Computed values

K₄CrS₄ (P4₂/nmc) | r2SCAN+rVV10 | mean Bader basin volume (K) 22.4 Å³ | mean Bader basin volume (Cr) 10.2 Å³ | mean Bader basin volume (S) 38.5 Å³